DFT results

| Compound | Symmetry | Theory | Mean distance from the Pb site to its 6 nearest neighbours [Å] |
|---|---|---|---|
| SnPbSi2O8 | P2/m | DFT-r2SCAN | 2.131 |
| SnPb2SiO8 | C2/m | DFT-r2SCAN | 2.155 |
| PbGeS2Se2 | C2/m | rVV10 | 2.854 |